Crystal & Space group & Theory & Result \\
\hline
Ni$_{3}$Ti$_{3}$Te$_{2}$O$_{16}$ & Cm & r2SCAN+U & n(Ni 3d) per atom summed over filled states 8.1; occupied Ni 3d band center relative to the valence band maximum -3.26 eV; n(Ti 3d) per atom summed over filled states 1.9; occupied Ti 3d band center relative to the valence band maximum -3.70 eV; n(Te 5s) per atom summed over filled states 0.7; occupied Te 5s band center relative to the valence band maximum -10.14 eV \\
LuOBr & P4/nmm & r2SCAN+rVV10 & n(Br 4p) per atom summed over filled states 5.4; occupied Br 4p band center relative to the valence band maximum -1.51 eV \\
Cs(Cl$_{2}$)(NO$_{3}$)$_{2}$ & P-1 & r²SCAN & n(Cs 5p) per atom summed over filled states 6.0; E$_{F}$-referenced center of mass of the occupied Cs 5p partial DOS -6.17 eV; n(N 2p) per atom summed over filled states 1.7; E$_{F}$-referenced center of mass of the occupied N 2p partial DOS -7.97 eV; n(Cl 3p) per atom summed over filled states 4.8; E$_{F}$-referenced center of mass of the occupied Cl 3p partial DOS -2.73 eV \\
Rb$_{4}$K$_{3}$F$_{8}$ & C2/m & r²SCAN & n(Rb 4p) per atom summed over filled states 5.9; E$_{F}$-referenced center of mass of the occupied Rb 4p partial DOS -7.15 eV; n(K 3p) per atom summed over filled states 6.0; E$_{F}$-referenced center of mass of the occupied K 3p partial DOS -10.11 eV; n(F 2p) per atom summed over filled states 5.8; E$_{F}$-referenced center of mass of the occupied F 2p partial DOS -0.58 eV \\
LaCuZn$_{3}$ & P6$_{3}$/mmc & r²SCAN & n(La 5d) per atom summed over filled states 3.3; E$_{F}$-referenced center of mass of the occupied La 5d partial DOS -1.90 eV; n(La 4f) per atom summed over filled states 0.2; E$_{F}$-referenced center of mass of the occupied La 4f partial DOS -1.56 eV; n(Cu 3d) per atom summed over filled states 9.8; E$_{F}$-referenced center of mass of the occupied Cu 3d partial DOS -3.21 eV \\
Sr$_{8}$La$_{3}$Ru$_{3}$O$_{21}$ & P1 & r²SCAN & n(La 5d) per atom summed over filled states 1.2; occupied La 5d band center relative to the valence band maximum -2.63 eV; n(La 4f) per atom summed over filled states 0.2; occupied La 4f band center relative to the valence band maximum -1.70 eV; n(Ru 4d) per atom summed over filled states 5.5; occupied Ru 4d band center relative to the valence band maximum -4.52 eV \\
Tl5Se2Cl & P4/ncc & r2SCAN+rVV10 & n(Tl 6s) per atom summed over filled states 1.8; occupied Tl 6s band center relative to the valence band maximum -5.30 eV; n(Tl 6p) per atom summed over filled states 1.1; n(Se 4p) per atom summed over filled states 4.5; occupied Se 4p band center relative to the valence band maximum -2.40 eV; n(Cl 3p) per atom summed over filled states 5.4 \\
Fe$_{2}$CuGe$_{2}$ & Pmma & r²SCAN & n(Fe 3d) per atom summed over filled states 6.9; E$_{F}$-referenced center of mass of the occupied Fe 3d partial DOS -2.51 eV; n(Cu 3d) per atom summed over filled states 9.7; E$_{F}$-referenced center of mass of the occupied Cu 3d partial DOS -3.25 eV; n(Ge 4s) per atom summed over filled states 1.5; E$_{F}$-referenced center of mass of the occupied Ge 4s partial DOS -9.18 eV \\